Computed values

the RPA on formation and cohesion (on PBE's orbitals) predicts that Rh3H8 (space group I4/mmm, No. 139) has an E_coh (RPA) of 3.08 eV atom⁻¹ and a formation energy from exact exchange plus RPA correlation (EXX+RPA) of 0.11 eV atom⁻¹.